Simulation summary

Within PBEsol on HSE06 geometries, the C-Al pair (C_B–Al_B) in h-BN (at the measured lattice, charge 0, spin 1/2, about C1 symmetry, nucleus: B with 3 N at 1.41 to 1.49 Å, 2.58 Å from the atom with the most spin) is found to have an isotropic ¹¹B hyperfine coupling constant of 2.70 MHz, a dipolar hyperfine coupling T of ¹¹B (A∥ = a_iso + 2T) of 2.96 MHz, a ¹¹B quadrupolar coupling constant CQ of 3.07 MHz and a Voronoi atomic spin population ρ of 0.046 electrons.